Calculated properties

BEEF-vdW gives Li₂MgZnN₂ in No. 160 a volume of 10.3 Å³/atom.

SevenNet-0 (machine-learned potential) predicts that Ag₂CdVTe₄ in No. 121 (remark: without LO-TO splitting) has a highest zone-center phonon frequency of 202 cm-1.

HSE06 hybrid DFT predicts that PbSnTe₂ in No. 160 (+1.2% uniaxial strain along [1-100]) has a lowest optical phonon at the zone centre (negative if imaginary) of 40.69 cm⁻¹.

DFT (PBEsol) predicts that BaFeSeO₆ in No. 149 has a shear modulus (Hill average) of 48.67 GPa, a Young's modulus (Hill average) of 127.3 GPa, an elastic constant C11 of 229.5 GPa, an elastic constant C12 of 100.9 GPa, an elastic constant C13 of 58.42 GPa and an elastic constant C33 of 143.8 GPa.

DFT (PBEsol) predicts that CsGeBr₃ in No. 62 has a theoretical smallest direct gap of 2.547 eV.

r2SCAN meta-GGA gives Nb3Pd2 in I4/mmm (+1.5% biaxial strain in the (001) plane) (remark: without LO-TO splitting) a highest zone-center phonon frequency of 235 cm-1.

EAM (force field) predicts that Ti3Cu4 in I4/mmm (+2% biaxial strain in the (001) plane) has a lowest optical phonon at the zone centre (negative if imaginary) of 99.33 cm⁻¹.

HSE06 hybrid DFT predicts that Cs₃BrI₂ in No. 164 has a density of 3.610 g/cm³, a mean distance to the nearest neighbour of 3.804 Å, a lattice constant a of 5.409 Å, a lattice constant c of 13.30 Å and a mean distance from the Cs site to its 6 nearest neighbours of 3.831 Å.

DFT-LDA gives CuGaSTe in I212121 (remark: doubtful: the gap is so narrow that the bands may be inverted) a mean electron effective mass of 0.06 m_e.

HSE12s predicts that PbSi₃CGe₃ in No. 38 (+1.5% biaxial strain in the (010) plane) has a volume of 19.3 Å³/atom.

PET-MAD-S 1.6 (machine-learned potential) gives SnHg4Se2Te3 in Cm a formation energy of -0.18 eV/atom.

HSE06 hybrid DFT gives Ba₃Ti₂Te₆ in No. 139 a theoretical band gap of 0.00 eV.

HSE06 hybrid DFT predicts that ZnIr2S4 in Fd-3m (on the lattice of ZnIr2Se4) has a theoretical band gap of 1.97 eV.

rSCAN gives SnIn₂GeN₄ in No. 121 a density of states within about 0.2 eV of the Fermi level of 0.097 states/eV per atom.

DFT (PBEsol) gives Fe2Co3Pd in P4mm (on the lattice of Fe2Co3Ni) a net magnetic moment of 1.61 μB/atom.

DD-RSH-CAM+SOC predicts that SnSTe in No. 24 (-1% uniaxial strain along [100]) has a theoretical band gap of 2.20 eV.